| formula | symmetry | system | theory | remark | result |
|---|---|---|---|---|---|
| TaBr₄ adspecies on the Al termination of Al₃Ta(110) | - | - | rev-vdW-DF2 | this method missed its lab check | energy of adsorption (negative = exothermic) -3.42 eV; reaction energy of formation from solid tantalum, gaseous HBr and gaseous H₂ -5.74 eV |
| F diffusion in Mo toward the stepped (321) surface | - | 1.8 F atoms/nm², from the lowest-energy site at a depth of 2.15–4.3 Å to the lowest-energy site within 2.15 Å below the surface | RPBE on rescaled rev-vdW-DF2 geometries | not checked against measurements | ZPE-uncorrected overall barrier 0.20 eV |
| Mg-Sn co-doped wurtzite AlN with 4.17% Mg and 4.17% Sn on the cation sites | - | stress-free, Al₄₄Mg₂Sn₂N₄₈ SQS supercell, one configuration | LDA | not checked against measurements | unit-cell parameter a 3.113 Å; unit-cell parameter c 4.983 Å |
| low quartz (SiO₂) | - | C–Cu defect pair (C_Si–Cuᵢ), charge +2, spin 1/2, about C1 symmetry, nucleus: O with 1 Si at 1.61 Å and 1 Cu at 1.80 Å, 1.8 Å from the atom with the most spin | PBEsol on HSE06 geometries | the sign means little, as η is near 1 | ¹⁷O quadrupole coupling constant -5.18 MHz |
| InGaZnO₄ | P2/m, monoclinic | W–vacancy defect pair (W_In–V_Ga), Ga and Zn ordered in rows, charge +2, spin 1, on the In site with 6 O at a mean 2.19 Å, about C1 symmetry, nucleus: Zn with 4 O at 1.92 to 2.00 Å, 4.09 Å from the atom with the most spin | HSE06 | the isotropic part lacks core polarization | smallest-magnitude principal value of the ⁶⁷Zn hyperfine tensor -10.4 MHz; zinc-67 hyperfine interaction along the principal axis of intermediate coupling strength -15.1 MHz; zinc-67 hyperfine interaction along the principal axis of strongest coupling -15.7 MHz |
| the reaction cyclo[CH2CH2CH2CHCH2CH2CHCH]* → cod* + H* on Ru(0001) | - | cod: 1,5-cyclooctadiene | optB88-vdW//rev-vdW-DF2 | not checked against measurements | reaction energy at infinite separation of the adsorbed species -0.19 eV |
| the gas-phase reaction Li(Me-amd) → Li + Me-amd | - | Me-amd: N,N'-dimethylacetamidinato | CCSD(T)//PBE0-D3(BJ) | not checked against measurements; the program warned about an electronic state | bond dissociation energy at 298 K (as an enthalpy) 389.6 kJ mol⁻¹ |
| single Ru atom on defective monolayer h-BN (free-standing, single N vacancy) | - | - | r²SCAN+rVV10 | not checked against measurements; leaving the opening costs more | activation energy for passing through the sheet from above, starting from the landing site 3.98 eV; activation energy for passing through the sheet from below, starting from the landing site 3.98 eV |
| hydroxylated monoclinic ZrO₂ (1̄11) surface with a bridging OH density of 4.5 nm⁻² | - | reaction O-H* + MoO2Cl2 → O-MoO2Cl* + HCl at a full inhibitor layer of trimethoxy(propyl)silane (bound by Si(nPr)(OMe)3 + H* → SiC5H13O2* + CH4O; 2.3 per nm²), less one molecule per cell,, supercell area 1.33 nm², p_gas = 10 Pa | transition-state theory on optB88-vdW//r²SCAN+rVV10 | not checked against measurements; an unconfirmed saddle; with estimated vibrations | common logarithm of the net per-site reaction rate in s⁻¹ at 250 °C, competition from other reactions ignored 4.2; common logarithm of the net per-site reaction rate in s⁻¹ at 400 °C, competition from other reactions ignored 4.2; common logarithm of the net per-site reaction rate in s⁻¹ at 550 °C, competition from other reactions ignored 4.1 |
| β-Si3N4 | P63/m | C on Si's site next to C on Si's site, charge -4, C1 but nearly Cs symmetry, further mode above the host's phonon bands: the only one, largest on an N with 2 Si as neighbours | r2SCAN | the structure may be metastable in r2SCAN; further local modes may be missing | harmonic wavenumber 1268 cm^-1 |
| Ge-I | - | interstitial Cr (Crᵢ) diffusion, path: the lowest for long-range travel, charge +1 | r2SCAN | - | E_m 0.39 eV |
| MgO in the rock-salt structure with Be occupying 4 of the 16 Mg sites in the cell | - | most stable arrangement identified, cell fully relaxed at 0 GPa | r²SCAN+rVV10 | not checked against measurements | energy with respect to 0.75 rock-salt MgO + 0.25 wurtzite BeO 250.1 meV per formula unit |
| clean RuAl(110) surface | - | C atom (in CH3Ga; bonded to 3 H and Ga) of reacted GaMe3 (split into CH3Ga (on Ru), CH3 (on Ru) and CH3 (on Al and Ru)), adsorbate coverage of 1.00 per nm² | RPBE ΔSCF on r²SCAN+rVV10 geometries | not checked against measurements; other products may be lower | C 1s binding energy shift with respect to C bound to 3 H and one Ga in gaseous trimethylgallium after addition of the adsorbate-free substrate's work function -1.08 eV |
| carbon on oxygen's site in a stack of monoclinic HfO₂(001) sandwiched between TaN(001) electrodes | - | interface #1, 2.2 Å from the electrode's outermost atomic layer, first shell of 2 Hf and 1 Ta, 7.5×10¹³/cm² | r2SCAN | one site in one model; only its sign was checked against measurements | Δφ_bn (positive if EWF rises) 0.28 eV |
| (Y, F) co-substituted perovskite SrHfO₃ (1 Y on Hf sites and 1 F on O sites per 8 formula units) | - | lowest-energy configuration found, zero stress, space group P1, pseudocubic axes a ≤ b ≤ c, single-domain response at 0 K and constant strain | LDA | the same calculation in r2SCAN+rVV10 missed its lab check | minimum eigenvalue of the total (electronic + ionic) dielectric tensor 24.4; intermediate principal value of the static permittivity tensor 25.3; static dielectric constant ε_s (largest principal component) 30.8 |
| gas-phase ion-pair formation e⁻ + nPrCHO → CH2CH2CHO⁺ (much stretched) + CH3⁻ + e⁻ | - | parent molecule: butanal | r²SCAN-D4//ωB97X-D3(BJ) | not checked against measurements; DFT may falsely share the charge between the ion's pieces | thermodynamic threshold energy at 0 K 11.74 eV |
| dissociation of adsorbed Al(CH₃CH(CH₂)CH₃)2F into adsorbed Al(CH₃CH(CH₂)CH₃)2 and F on Al-terminated Al₃Ti(110) | - | - | harmonic transition-state theory on r²SCAN+rVV10//rev-vdW-DF2 | the same calculation in rev-vdW-DF2 missed its lab check on barriers; only an estimate, as no saddle converged | lg(k_fwd/s⁻¹) at 200 °C 6.8; lg(k_fwd/s⁻¹) at 300 °C 7.9; lg(k_fwd/s⁻¹) at 400 °C 8.7; log10 of the reverse rate constant in s⁻¹ at 300 °C, per site at unit coverages 11.1; reactive sticking coefficient at 300 °C (log10) 0.0 |
| indium gallium oxide (amorphous, 3 In per 1 Ga) | - | In atom (neighbours O at 2.09, 2.14, 2.14, 2.18, 2.19 and 2.47 Å; nearest metal In at 3.24 Å; 4.74 Å from the defect) at an O vacancy holding one H (charge 0; as H on metal; the missing O was bonded to 2 In and 1 Ga; nearest metals In at 2.0 Å, In at 2.1 Å, In at 3.4 Å, In at 3.5 Å and In at 3.7 Å) | r2SCAN | not checked against measurements; a learned potential made the glass; this method's Ga and In couplings were 30 to 70% too small in two measured radicals; the isotropic part lacks core polarization; this form is never the stable one in HSE06 | a_iso(¹¹⁵In) 60.5 MHz; principal value of A(¹¹⁵In) with the smallest magnitude 57.3 MHz; A_mid(¹¹⁵In) (hyperfine principal value of intermediate magnitude) 58.1 MHz; largest-magnitude principal value of the ¹¹⁵In hyperfine tensor 66.1 MHz |
| perovskite SrSnO3 | - | (110) film at -2% biaxial strain, space group Pnma, pseudocubic axes a ≤ b | LDA | not checked against measurements | cell parameter a 4.005 Å; b-axis length 4.005 Å; c-axis length 3.926 Å; V_cell/Z 62.93 Å^3; average cation–anion–cation bond angle between linked octahedra 154.8 deg; max. cell-angle deviation from 90° 2.3 deg |
| hydroxylated β-Ga2O3(010), with 5.8 terminal OH and 5.8 bridging OH per nm², after adsorbing 2.9 HCl per nm² | - | 1.37 nm² cell | r²SCAN+rVV10 | from a provisional projection | mean H-O ICOHP for added hydrogen bonded to 1 O -8.79 eV; ICOBI bond index of the H–O bonds, averaged over added H with O coordination number 1 0.69 |
| interface model of orthorhombic Hf₀.₅Zr₀.₅O₂(100) on a-SiO₂ | - | Hf atom (bonded to 6 O at 2.06 to 2.59 Å and 1 Si at 2.68 Å; 1.7 Å from the defect's centre; 1.2 Å into the orthorhombic Hf0.5Zr0.5O2 from the interface) at an O vacancy (charge -2; 0.3 Å into the orthorhombic Hf0.5Zr0.5O2 from the interface) in a stack | r²SCAN ΔSCF on HSE06 geometries | atoms' shifts narrowly missed their lab check; one small model of the interface; the alloy is an ordered stand-in; the frozen core made Hf's shifts 21% too large in test molecules | Hf 4f core-level shift relative to the same atom in the defect-free structure -1.81 eV |
| Ge-doped W(100) (one substitutional dopant, site 3.1 Å below the surface) | - | - | r²SCAN+rVV10 on rescaled rev-vdW-DF2 geometries | the same calculation in rev-vdW-DF2 missed its lab check on pure metals | Ge_W defect formation energy with chemical potentials from solid Ge and solid W 1.06 eV; segregation energy E_seg with respect to the same type of site at a depth of 4.6 Å (negative if this site is favoured) -0.47 eV |
| bond scission in a free Sc(OH)₃ molecule to form Sc(OH)₂ and OH | - | - | CCSD(T)//ωB97X-D3(BJ) | not checked against measurements | bond dissociation energy (BDE) at 0 K 5.56 eV |
| zinc-blende GaAs | F4̄3m, cubic | Ga-site Cr (Cr_Ga), total spin moment of 2 μB in the +1 charge state and 3 μB in the 0 charge state | DD-r²SCAN | may be a broken-symmetry spin state; such values missed their lab check | lattice relaxation energy in charge state +1, starting from the relaxed structure of charge state 0 0.13 eV; Huang–Rhys S of the final charge state +1 after a vertical transition at the geometry of charge state 0 9.8; accepting-mode phonon energy ħΩ for charge state +1, along the +1/0 configuration coordinate 12 meV; lattice relaxation energy in charge state 0, starting from the relaxed structure of charge state +1 0.14 eV; Huang–Rhys S of the final charge state 0 after a vertical transition at the geometry of charge state +1 10; accepting-mode phonon energy ħΩ for charge state 0, along the +1/0 configuration coordinate 13 meV |
| ZrN | Fm3̄m, cubic | freestanding (100) thin film (t = 0.92 nm), at 300 K, for charge transport in the [011] direction in a slab of 4 atomic planes | PBEsol + non-self-consistent spin-orbit coupling on rescaled r²SCAN geometries | not checked against measurements | ballistic-limit G/W 12.4 G₀/nm; ballistic conductance per unit cross-sectional area 1.06 ×10¹⁵ S/m²; per-area ballistic conductance ratio (G/A)/(G/A)_bulk 0.929; electrical conductivity normalized to the bulk value for the same constant relaxation time 0.774 |
| aqueous conversion of [Ni(C2H3O2)(OH)(H2O)4] (octahedral, triplet, ligand bound by 1 carboxyl O) to [Ni(C2H3O2)(OH)(H2O)3] (square pyramidal, triplet, ligand bound by 1 carboxyl O) | - | balanced by liquid water; ligand, in any protonation state: acetate | ωB97M-V/SMD//B3LYP-D4 with no outer waters | not checked against measurements | ΔG⦵ at 25 °C 13.1 kJ mol⁻¹ |
| V_O in a-In-Ga-Zn-O (In:Ga:Zn = 5:1:6) | - | 162-atom model no. 7 | HSE06 + transition-state theory with r²SCAN prefactors | a learned potential made the glass; not checked against measurements; the highest saddle's energy is only estimated; corrected for the glass's own relaxation | log10 diffusion coefficient (cm²/s) of the defect with charge +2 at T = 100 °C -18.9; log10 diffusion coefficient (cm²/s) of the defect with charge +2 at T = 200 °C -15.2; log10 diffusion coefficient (cm²/s) of the defect with charge +2 at T = 300 °C -12.7; log10 diffusion coefficient (cm²/s) of the defect with charge +2 at T = 400 °C -11.1 |
| the reaction SiHN(CH3)2* → SiN(CH3)2* + H* on Si-terminated ZrSi2(021) (axes c < a < b) | - | - | r²SCAN+rVV10//rev-vdW-DF2 | not checked against measurements | reaction energy at infinite separation of the adsorbed species -0.71 eV |
| wurtzite ZnO with Mg on 16.7% of the cation sites | - | (0001) film at -2% biaxial strain, one quasi-random Zn40Mg8O48 cell | LDA | not checked against measurements | longitudinal wave velocity along the c axis at constant electric displacement 7.16 km s⁻¹ |
| H⁻ formation from gaseous V(O)H₂ by electron-induced ion-pair dissociation, leaving V(O)H⁺ | - | - | B2GP-PLYP-D3(BJ)//ωB97X-D3(BJ) | not checked against measurements | thermodynamic threshold energy at 0 K 9.91 eV |
| SiHOC(CH₃)(CHC(CH₃)(O))(ads) → SiOC(CH₃)(CHC(CH₃)(O))(ads) + H(ads) on CoSi₂(111) (Si-terminated) | - | - | harmonic transition-state theory on RPBE//rev-vdW-DF2 | - | lg(k_fwd/s⁻¹) at 200 °C 2.3; lg(k_fwd/s⁻¹) at 300 °C 4.3; lg(k_fwd/s⁻¹) at 400 °C 5.6; log10 of the reverse rate constant in s⁻¹ at 300 °C, per site at unit coverages -1.6 |
| the reaction Ni(dmap)2* → Ni(dmap)* + dmap* on Ni(111) | - | dmap: 1-dimethylamino-2-propoxide | r²SCAN+rVV10//rev-vdW-DF2 | this method puts whole depositions too far uphill | reaction energy at infinite separation of the adsorbed species -0.58 eV |